Calculations on tetragonal SrCoF4 (I4/mcm) with r²SCAN+U yield a dNN(Co–F) of 1.97 angstrom and a dNN(Sr–F) of 2.48 angstrom.